Q: What does r2SCAN give for trigonal HfSiC$_{2}$ in #156 (biaxially strained by -1.5% in the (11$\bar{2}$0) plane) (remark: doubtful)?
A: The hole mass (harmonic mean over directions) is 0.973 m_e.

Q: What does r2SCAN give for GeSiO4 in P-6m2 (remark: doubtful)?
A: The hole mass (harmonic mean over directions) is 1.855 m_e.

Q: What does PBE give for tetragonal ScInAlN$_{3}$ in #107?
A: The hole mass (harmonic mean over directions) is 0.689 m_e.

Task: estimate the PBE result for cubic ScNiSb in #216 (cell parameters taken from ScPtSb) (remark: doubtful: the gap is so narrow that the bands may be inverted).
Answer: hole mass (harmonic mean over directions) 0.287 m_e

Q: What does r2SCAN give for monoclinic GaAlSb$_{2}$ in #8?
A: The hole mass (harmonic mean over directions) is 0.154 m_e.

Task: estimate the PBE+D3(BJ) result for tetragonal Na$_{3}$AsSe$_{4}$ in #114 (biaxially strained by +2.25% in the (001) plane).
Answer: hole mass (harmonic mean over directions) 0.763 m_e

Q: What does rev-vdW-DF2 give for an ultrathin sheet of SnSSe (uniaxial strain ε$_{yy}$ = +1.5%, y in-plane and ⊥ shortest lattice vector)?
A: The hole mass (harmonic mean over directions) is 0.381 m_e, the energy relative to the unstrained cell is 1.709 meV/atom and the uniaxial stress, positive in tension is 0.869 N/m.

Q: What does optB88-vdW give for monoclinic Al$_{2}$NbSbO$_{8}$ in #8 (remark: doubtful)?
A: The hole mass (harmonic mean over directions) is 3.699 m_e.